DFT results

- trigonal BiUVO6 (P-31c): r²SCAN+U magnetic moment per atom 0.0 μB/atom